DFT results

Task: estimate the DFT (PBEsol) result for Pt5NiGeSi2 (I-4m2) (remark: without LO-TO splitting).
Answer: highest phonon wavenumber at q = 0 (without LO–TO splitting) 407 cm⁻¹

Task: estimate the SevenNet-0 (machine-learned potential) result for Co3Pt2NiSi3 (P3m1) (remark: without LO-TO splitting).
Answer: highest phonon wavenumber at q = 0 (without LO–TO splitting) 426 cm⁻¹

Q: What does PET-OMat-S (machine-learned potential) give for Fe2Pt5Ni3 (P4/mmm) (remark: without LO-TO splitting)?
A: The highest phonon wavenumber at q = 0 (without LO–TO splitting) is 246 cm⁻¹.

Q: What does DFT (PBEsol) give for Ag3CuIn (Pnma) (remark: without LO-TO splitting)?
A: The highest phonon wavenumber at q = 0 (without LO–TO splitting) is 199 cm⁻¹.

Q: What does DFT (PBEsol) give for BaMgAu (P-62m) (remark: without LO-TO splitting)?
A: The highest phonon wavenumber at q = 0 (without LO–TO splitting) is 217 cm⁻¹.

Task: estimate the DFT (PBEsol) result for clinopyroxene CaFeGe2O6 (remark: without LO-TO splitting).
Answer: highest phonon wavenumber at q = 0 (without LO–TO splitting) 781 cm⁻¹

Q: What does DFT (PBEsol) give for Au4CuGa (Cmmm) (remark: without LO-TO splitting)?
A: The highest phonon wavenumber at q = 0 (without LO–TO splitting) is 181 cm⁻¹.

Q: What does SevenNet-0 (machine-learned potential) give for PbVAsO6 (P312) (remark: without LO-TO splitting)?
A: The highest phonon wavenumber at q = 0 (without LO–TO splitting) is 652 cm⁻¹.

Task: estimate the MACE-MPA-0 (machine-learned potential) result for Pt5NiCu4 (P4/mmm) (remark: without LO-TO splitting).
Answer: highest phonon wavenumber at q = 0 (without LO–TO splitting) 224 cm⁻¹

Task: estimate the PET-OMat-S (machine-learned potential) result for RhCuSe4 (P2/m) (remark: without LO-TO splitting).
Answer: highest phonon wavenumber at q = 0 (without LO–TO splitting) 265 cm⁻¹

Q: What does DFT (PBEsol) give for Nb6FeAs2 (P-62m) (remark: without LO-TO splitting)?
A: The highest phonon wavenumber at q = 0 (without LO–TO splitting) is 275 cm⁻¹.

Q: What does PET-OMat-S (machine-learned potential) give for Fe2CoNi4 (R3m) (remark: without LO-TO splitting)?
A: The highest phonon wavenumber at q = 0 (without LO–TO splitting) is 292 cm⁻¹.

Q: What does PET-OMat-S (machine-learned potential) give for In3NAsSb (Cm) (remark: without LO-TO splitting)?
A: The highest phonon wavenumber at q = 0 (without LO–TO splitting) is 465 cm⁻¹.

Q: What does DFT (PBEsol) give for YNi2Al2 (I4/mmm) (remark: without LO-TO splitting)?
A: The highest phonon wavenumber at q = 0 (without LO–TO splitting) is 386 cm⁻¹.

Q: What does DFT (PBEsol) give for FeIr2Pd (R3m) (remark: without LO-TO splitting)?
A: The highest phonon wavenumber at q = 0 (without LO–TO splitting) is 317 cm⁻¹.

Q: What does PET-OMat-S (machine-learned potential) give for TiMnAl2 (P4/mmm) (remark: without LO-TO splitting)?
A: The highest phonon wavenumber at q = 0 (without LO–TO splitting) is 320 cm⁻¹.

Q: What does PET-OMat-S (machine-learned potential) give for La2Pd2Cu (Immm) (remark: without LO-TO splitting)?
A: The highest phonon wavenumber at q = 0 (without LO–TO splitting) is 166 cm⁻¹.

Task: estimate the MACE-MPA-0 (machine-learned potential) result for Pb2Ti3O8 (C2/m) (remark: without LO-TO splitting).
Answer: highest phonon wavenumber at q = 0 (without LO–TO splitting) 651 cm⁻¹

Task: estimate the MACE-MPA-0 (machine-learned potential) result for HfNb2Mo8 (C2/m) (remark: without LO-TO splitting).
Answer: highest phonon wavenumber at q = 0 (without LO–TO splitting) 253 cm⁻¹

Q: What does DFT (PBEsol) give for Ni2AgCuIn8 (P422) (remark: without LO-TO splitting)?
A: The highest phonon wavenumber at q = 0 (without LO–TO splitting) is 200 cm⁻¹.

Task: estimate the MACE-MPA-0 (machine-learned potential) result for Mg3La3Au2In (P-62m) (remark: without LO-TO splitting).
Answer: highest phonon wavenumber at q = 0 (without LO–TO splitting) 228 cm⁻¹

Q: What does DFT (PBEsol) give for La2AgIn3 (P3m1) (remark: without LO-TO splitting)?
A: The highest phonon wavenumber at q = 0 (without LO–TO splitting) is 157 cm⁻¹.

Q: What does MACE-MPA-0 (machine-learned potential) give for SrIn2SnO6 (R-3) (remark: without LO-TO splitting)?
A: The highest phonon wavenumber at q = 0 (without LO–TO splitting) is 537 cm⁻¹.

Q: What does DFT (PBEsol) give for MnFe2PdNi2 (P4mm) (remark: without LO-TO splitting)?
A: The highest phonon wavenumber at q = 0 (without LO–TO splitting) is 284 cm⁻¹.

Q: What does DFT (PBEsol) give for Pd6AlSn2 (P-62m) (remark: without LO-TO splitting)?
A: The highest phonon wavenumber at q = 0 (without LO–TO splitting) is 351 cm⁻¹.

Task: estimate the DFT (PBEsol) result for Ta2CoSi2 (C2/m) (remark: without LO-TO splitting).
Answer: highest phonon wavenumber at q = 0 (without LO–TO splitting) 502 cm⁻¹

Q: What does DFT (PBEsol) give for MgCuP (P6_3mc) (remark: without LO-TO splitting)?
A: The highest phonon wavenumber at q = 0 (without LO–TO splitting) is 322 cm⁻¹.

Q: What does Stillinger-Weber (force field) give for CdZn2SeTe2 (I-4m2) (remark: without LO-TO splitting)?
A: The highest phonon wavenumber at q = 0 (without LO–TO splitting) is 302 cm⁻¹.

Q: What does DFT (PBEsol) give for Pt5Ni4 (I4/mmm) (remark: without LO-TO splitting)?
A: The highest phonon wavenumber at q = 0 (without LO–TO splitting) is 217 cm⁻¹.

Q: What does PET-MAD-S 1.6 (machine-learned potential) give for ZrRh3Zn2 (P-3m1) (remark: without LO-TO splitting)?
A: The highest phonon wavenumber at q = 0 (without LO–TO splitting) is 224 cm⁻¹.

Q: What does PET-MAD-S 1.6 (machine-learned potential) give for Ir5InAl4 (P4/mmm) (remark: without LO-TO splitting)?
A: The highest phonon wavenumber at q = 0 (without LO–TO splitting) is 435 cm⁻¹.

Q: What does PET-MAD-S 1.6 (machine-learned potential) give for TiAgZnIn (P4mm) (remark: without LO-TO splitting)?
A: The highest phonon wavenumber at q = 0 (without LO–TO splitting) is 223 cm⁻¹.